First-principles data

Q: What does r2SCAN+DMFT at 600 K with no U on the anions give for hexagonal ZnTi4N3 (P63/mmc)?
A: The weight of the conductivity under 0.5 eV by DMFT, as a share of the bands' is 97 %, the daylight transmittance of a metal's 10 nm film by DMFT is 30 %, the solar absorptance of a flat surface by DMFT is 40.2 %, the absorption coefficient at 5000 nm by DMFT is 28.8 per μm, the reflectance at 5000 nm by DMFT is 85 % and the paramagnet's gap in DMFT's optics is 0.0 eV.

Q: What does r2SCAN+DMFT at 600 K with no U on the anions give for tetragonal Ti8N5 (P-4m2)?
A: The weight of the conductivity under 0.5 eV by DMFT, as a share of the bands' is 96 %, the daylight transmittance of a 10 nm film by DMFT is 27.5 %, the solar absorptance of a metal's flat surface by DMFT is 41 %, the absorption coefficient at 633 nm by DMFT is 65.3 per μm, the reflectance at 633 nm by DMFT is 56 % and the paramagnet's gap in DMFT's optics is 0.0 eV.

Task: estimate the r2SCAN+DMFT at 600 K with no U on the anions result for MnVO3-II (remark: as a metal, which may be false).
Answer: weight of the conductivity under 0.5 eV by DMFT, as a share of the bands' 35 %, daylight transmittance of a metal's 10 nm film by DMFT 70 %, solar absorptance of a metal's flat surface by DMFT 77 %, absorption coefficient at 633 nm by DMFT 18.6 per μm, reflectance at 633 nm by DMFT 20 % and gap of the paramagnet in DMFT's optics 0.0 eV

Q: What does r2SCAN+DMFT at 600 K with no U on the anions give for tetragonal Ca2NiO4 (I4/mmm)?
A: The weight of the conductivity under 0.5 eV by DMFT, as a share of the bands' is 113 %, the daylight transmittance of a 10 nm film by DMFT is 70.9 %, the solar absorptance of a metal's flat surface by DMFT is 59 %, the absorption coefficient at 633 nm by DMFT is 26.3 per μm, the reflectance at 633 nm by DMFT is 37 % and the paramagnet's gap in DMFT's optics is 0.0 eV.

Q: What does r2SCAN+DMFT at 600 K with no U on the anions give for ScTi4N6 (Cmcm)?
A: The weight of the conductivity under 0.5 eV by DMFT, as a share of the bands' is 95 %, the daylight transmittance of a metal's 10 nm film by DMFT is 63 %, the solar absorptance of a flat surface by DMFT is 67.4 %, the absorption coefficient at 5000 nm by DMFT is 22.0 per μm, the reflectance at 5000 nm by DMFT is 71 % and the paramagnet's gap in DMFT's optics is 0.0 eV.

Task: estimate the r2SCAN+DMFT at 600 K with no U on the anions result for MgNbN2 (R-3m).
Answer: weight of the conductivity under 0.5 eV by DMFT, as a share of the bands' 94 %, daylight transmittance of a 10 nm film by DMFT 69.2 %, solar absorptance of a metal's flat surface by DMFT 55 %, absorption coefficient at 633 nm by DMFT 9.2 per μm, reflectance at 633 nm by DMFT 14 % and paramagnet's gap in DMFT's optics 0.0 eV

Task: estimate the r2SCAN+DMFT at 600 K with no U on the anions result for trigonal Ti6O2N (P-31m).
Answer: weight of the conductivity under 0.5 eV by DMFT, as a share of the bands' 93 %, daylight transmittance of a metal's 10 nm film by DMFT 23 %, solar absorptance of a flat surface by DMFT 46 %, absorption coefficient at 5000 nm by DMFT 25.4 per μm, reflectance at 5000 nm by DMFT 85 % and paramagnet's gap in DMFT's optics 0.0 eV

Q: What does r2SCAN+DMFT at 600 K with no U on the anions give for cubic Ti3ON3 (I-43m)?
A: The weight of the conductivity under 0.5 eV by DMFT, as a share of the bands' is 96 %, the daylight transmittance of a metal's 10 nm film by DMFT is 70 %, the solar absorptance of a flat surface by DMFT is 67.7 %, the absorption coefficient at 5000 nm by DMFT is 16.3 per μm, the reflectance at 5000 nm by DMFT is 76 % and the paramagnet's gap in DMFT's optics is 0.0 eV.